DFT results

CoPt2NiAl4 (space group Pm) / LDA / average volume per atom 12.8 Å3/atom
ScHf4N5 (space group I4/m, no. 87), uniaxial strain ∥ [110]: -2% / SevenNet-l3i5 (machine-learned potential) / average volume per atom 11.5 Å3/atom
ordered Sr0.5Ca0.5ZrO3 (space group P4/mmm, no. 123) / PBEsol / density 4.832 g/cc / mean nearest-neighbour distance 2.224 Å / a-axis length 4.117 Å / unit-cell parameter c 8.233 Å / average nearest-neighbor distance at the 6-coordinate Zr site 2.059 Å
indium disilicate (space group C2/m, no. 12) / LDA / CBM effective mass 0.36 m_e
Ba2LaNbO6 (space group C2/m) / PBEsol (remark: doubtful: the k-points may have missed a band edge, or a crossing of bands) / directionally averaged hole effective mass (harmonic mean) 3.240 m_e
WMoS2Te2, sheet, +4.8% biaxial strain in its plane / rev-vdW-DF2 / CBM effective mass 0.38 m_e
NiAs-type nickel monosulfide, uniaxial strain ∥ [1-100]: +1% / LDA / electronic DOS in a window of about ±0.2 eV centered on the Fermi energy 0.605 states/eV per atom / strain energy Es 0.363 meV atom⁻¹ / σ_uniaxial (tensile > 0) 0.957 GPa
Cr4AlSnC2 (space group P-6m2, no. 187) / PET-OMat-S (machine-learned potential) / average volume per atom 12.0 Å3/atom
HfN (space group P63/mmc), +2.4% uniaxial strain along [0001] / PBE / electronic DOS in a window of about ±0.2 eV centered on the Fermi energy 0.289 states/eV per atom / strain energy Es 10.12 meV atom⁻¹ / σ_uniaxial (tensile > 0) 11.31 GPa
GaB3N2P2 (space group Pmm2, no. 25) / LDA / directionally averaged hole effective mass (harmonic mean) 0.342 m_e
potassium wolframate (space group Fd-3m, no. 227) / PET-OMat-S (machine-learned potential) / lowest Γ-point phonon frequency excluding acoustic modes (imaginary reported as negative) 67.44 cm⁻¹
TiNb2N3 (space group C2/m, no. 12), C2/m ordered phase / PBE / formation enthalpy -1.23 eV per atom